| Compound | Space group | System | Method | Remark | Electron effective mass m* [mₑ] |
|---|---|---|---|---|---|
| MgPbMo$_{2}$O$_{8}$ | I$\bar{4}$ | - | r2SCAN | - | 1.50 |
| HfPtS$_{3}$Te | P3m1 | +4.5% uniaxial strain along [0001], other dimensions held | rev-vdW-DF2 | doubtful: the gap is so narrow that the bands may be inverted | 0.62 |
| YBiO$_{2}$Se | Cmcm | +2.4% biaxial strain in the (100) plane | HSE06 | - | 0.59 |
| wurtzite BeO | - | -2.4% uniaxial strain along [1-100] | r2SCAN+rVV10 | - | 0.59 |
| C3H7NO2Te | P212121 | - | LDA | - | 2.32 |
| In2HfCl6 | P-3m1 | - | SCAN+rVV10 | - | 0.76 |
| K$_{4}$Pt$_{2}$Te$_{3}$Se | Cm | +1.6% biaxial strain in the (100) plane | GLLB-SC | doubtful | 0.44 |
| Tl$_{2}$TaSCl$_{5}$ | I4mm | - | HSE06 | - | 1.50 |
| MgCd$_{3}$S$_{4}$ | R3m | - | vdW-DF-C09 | - | 0.15 |
| Al$_{6}$S$_{2}$OSe$_{6}$ | Imm2 | - | LDA | - | 0.24 |
| C$_{13}$H$_{10}$P$_{4}$O$_{5}$ | C2 | - | PBEsol+D3(BJ) | - | 2.89 |
| ZnInGaSe2Te2 | C2 | - | HSE03 | doubtful | 0.22 |